{"compound": "monoclinic potassium sodium gallium sulfide KNa2GaS3", "space_group": "P2_1/c, monoclinic", "method": "r2SCAN", "bulk modulus [GPa]": 28}
{"compound": "cubic nonacobalt octasulfide", "space_group": "Fm-3m, cubic", "method": "r2SCAN", "bulk modulus [GPa]": 116}
{"compound": "monoclinic hafnium vanadium oxide HfVO4", "space_group": "C2/m, monoclinic", "method": "r²SCAN+U", "bulk modulus [GPa]": 152}
{"compound": "zircon-type scandium phosphate", "method": "r²SCAN+D4", "bulk modulus [GPa]": 176}
{"compound": "Sr2Cu2NpS5", "space_group": "C2/m", "method": "r2SCAN", "bulk modulus [GPa]": 58}
{"compound": "Li2AgAl2", "space_group": "R-3m", "method": "r2SCAN", "bulk modulus [GPa]": 67}
{"compound": "tetragonal intermetallic YTa2Ru3", "space_group": "P4/mmm, tetragonal", "method": "r2SCAN", "bulk modulus [GPa]": 186}
{"compound": "cubic yttrium fluoride", "space_group": "Pm-3m, cubic", "method": "r2SCAN", "bulk modulus [GPa]": 77}
{"compound": "tetragonal intermetallic Cr3MnAl2", "space_group": "P4/mmm, tetragonal", "method": "r2SCAN", "bulk modulus [GPa]": 94}
{"compound": "rhombohedral GaGeSe", "space_group": "R-3m, rhombohedral", "method": "r²SCAN+rVV10", "bulk modulus [GPa]": 39}
{"compound": "orthorhombic thallium copper tin sulfide Tl2Cu2SnS4", "space_group": "Ibam, orthorhombic", "method": "r²SCAN+rVV10", "bulk modulus [GPa]": 42}
{"compound": "orthorhombic intermetallic Cu7Ag", "space_group": "Pmmm, orthorhombic", "method": "r2SCAN", "bulk modulus [GPa]": 151}